formula & symmetry & functional & remark & enthalpy of mixing ΔH_mix from the I-4m2 end members CaMgTl2Al and CaAgTl2Al [meV/atom] \\
\hline
Ca3Mg2AgTl6Al3 & F222 & GGA-PBEsol & doubtful: the cell and its end members may not have kept one structure & -0.498 \\